First-principles data

With DFT-r2SCAN, we obtain for an isolated Nb solute atom in α-Pt2Si (remark: it replaces Si) an E_sol at the solubility limit of 1.87 eV and a solute relaxation volume of 10.2 Å³ per solute atom.
With DFT-r2SCAN, we obtain for an isolated As solute atom in tetragonal SrRh2Ge2 (space group No. 139) (remark: it replaces Ge) an E_sol at the solubility limit of -0.08 eV and a solute relaxation volume of 0.5 Å³ per solute atom.